Computed values

Crystal & Symmetry & Method & Calculated band gap [eV] \\
\hline
rhombohedral Ca2TiSnO6 & R3 & WC & 3.17 \\